Task: estimate the TPSSh result for In3NaAs2S2 in P-4m2, #115.
Answer: calculated minimum direct band gap 1.136 eV

Task: estimate the r2SCAN meta-GGA result for IrCu2Al4 in Cmmm (at 3 GPa).
Answer: lattice constant a 6.045 Å, b 8.044 Å, lattice parameter c 4.047 Å, calculated density 7.211 g/cm³, nearest-neighbor distance averaged over all atoms 2.511 Å and distance from copper to the closest atom in its first coordination shell 2.508 Å

Q: What does r2SCAN meta-GGA give for Cu3Ag3In2 intermetallic in R-3m, #166 (-3% (10-10) biaxial strain)?
A: The calculated energy gap is 0.00 eV.

Q: What does DFT (PBEsol) give for InGeP in P63mc?
A: The heat of formation is 0.03 eV atom⁻¹.

Task: estimate the RPA@r2SCAN result for AlCu7 intermetallic in P2/m, #10 (remark: doubtful: it includes the strain energy of another functional's geometry).
Answer: heat of formation -0.07 eV atom⁻¹

Task: estimate the evGW@r2SCAN result for Cs4CdAs2 (cesium cadmium arsenide) in R-3m, #166.
Answer: calculated energy gap 1.69 eV

Task: estimate the DFT (PBEsol) result for V2MoO6 in P-31m (+3.6% biaxial strain in the (0001) plane, other dimensions held).
Answer: density of states N(E) averaged over approximately EF ± 0.2 eV 0.410 states/eV per atom, spin polarization P close to the Fermi level 75.93 %, largest local magnetic moment (spin contribution) 1.393 μ_B, ΔE vs. the undeformed cell 41.30 meV/atom and direction-averaged in-plane stress σip (positive for tension) 17.89 GPa

Task: estimate the HSE06+BSE result for SrMnCl4 (strontium manganese chloride) in P2/m, #10 (in the CaMnCl4 lattice).
Answer: lowest direct exciton binding energy 0.948 eV and n_BSE(589 nm) 1.804

Task: estimate the DFT (PBEsol) result for Y2Ni3MnGe4 (yttrium nickel manganese germanide) in P-4m2, #115 (-0.8% (001) biaxial strain).
Answer: density of states N(E) averaged over approximately EF ± 0.2 eV 0.549 states/eV per atom, largest local magnetic moment (spin contribution) 2.447 μ_B and direction-averaged in-plane stress σip (positive for tension) -1.284 GPa

Task: estimate the r2SCAN meta-GGA result for ScAl6GaN8 in P3m1.
Answer: calculated density 3.666 g/cm³, nearest-neighbor distance averaged over all atoms 1.906 Å, lattice constant a 3.157 Å, lattice parameter c 20.39 Å and Al-site bond length averaged over the 4 nearest neighbours 1.906 Å

Q: What does r2SCAN meta-GGA give for MnZnB (manganese zinc boride) in Cmmm, #65?
A: The calculated density is 6.661 g/cm³, the nearest-neighbor distance averaged over all atoms is 2.072 Å, the lattice constant a is 2.826 Å, the lattice parameter c is 2.782 Å and the Zn-site bond length averaged over the 10 nearest neighbours is 2.669 Å.

Q: What does r2SCAN meta-GGA give for Ti2MoCo intermetallic in Fm-3m, #225?
A: The heat of formation is -0.21 eV atom⁻¹.